Simulation summary

crystal, symmetry, case, theory, remark, result, experimental value
beta-HfMo2O8, C2/c, "Bi_Hf, substituted fraction x = 1/4", r²SCAN+rVV10, -, calculated widest band gap in the vicinity of the Fermi level 2.115 eV; calculated energy of the lowest unoccupied state relative to the highest occupied state 0.185 eV, -
La2GeI2, -, "Se substituting for I in a sheet, 1 in 14", HSE06, -, calculated widest band gap in the vicinity of the Fermi level 0.815 eV; calculated energy of the lowest unoccupied state relative to the highest occupied state 0.000 eV, -
Pb4S3Se, P2/m, "neutral Se-on-S antisite (site 1 of 3), 32-atom cell", rVV10, -, calculated widest band gap in the vicinity of the Fermi level 0.327 eV; calculated energy of the lowest unoccupied state relative to the highest occupied state 0.327 eV, -
cubic LiBa4Ta3O12, Im-3m, "neutral V_Ta, 40-site supercell", HISS, doubtful, calculated widest band gap in the vicinity of the Fermi level 2.644 eV, -
ScAu3O6, P-1, "Pb substituting for Au (site 2 of 3), 4.76% Pb", GAM, -, calculated widest band gap in the vicinity of the Fermi level 0.378 eV; calculated energy of the lowest unoccupied state relative to the highest occupied state 0.256 eV, -
Ga8Te3SeS4, P1, "neutral Te interstitial, 32-atom cell", PBE0-1/3, -, calculated widest band gap in the vicinity of the Fermi level 2.195 eV; calculated energy of the lowest unoccupied state relative to the highest occupied state 2.195 eV, -
zinc-blende BAs, -, "Bi_As, substituted fraction x = 1/27", GW (G₀W₀@HSE06), -, calculated widest band gap in the vicinity of the Fermi level 1.835 eV; calculated energy of the lowest unoccupied state relative to the highest occupied state 1.835 eV, "undoped BAs (cubic, F-43m): band gap 1.81 eV"
tetragonal ScAg2GaS4, I-4, "neutral Ag_i, 32-site supercell", HSE06, -, calculated widest band gap in the vicinity of the Fermi level 2.533 eV; calculated energy of the lowest unoccupied state relative to the highest occupied state 0.000 eV, -
orthorhombic ordered Ge0.1875Si0.8125, Pmm2, -, r2SCAN, -, calculated widest band gap in the vicinity of the Fermi level 0.639 eV; calculated energy of the lowest unoccupied state relative to the highest occupied state 0.639 eV, -
rhombohedral Sr2YAsO6, R-3, "neutral Li_i, 30-site supercell", M11, "doubtful: the run may have ended in a false, metastable or unconverged electronic or spin state", calculated widest band gap in the vicinity of the Fermi level 4.893 eV; calculated energy of the lowest unoccupied state relative to the highest occupied state 0.000 eV; cell spin magnetic moment 0.500 μB; maximum site-projected spin moment 0.132 μB, -
monoclinic Cd2Zn4SSe5, Cm, -, WC, -, calculated widest band gap in the vicinity of the Fermi level 0.857 eV; calculated energy of the lowest unoccupied state relative to the highest occupied state 0.857 eV, -
ilmenite CdSnO3, -, "Mn_Sn, substituted fraction x = 1/8", DD-RSH-CAM, -, calculated widest band gap in the vicinity of the Fermi level 4.082 eV; calculated energy of the lowest unoccupied state relative to the highest occupied state 4.082 eV; cell spin magnetic moment 3 μB; maximum site-projected spin moment 3.101 μB, "undoped CdSnO3 (ilmenite, R-3): band gap 3.07 eV"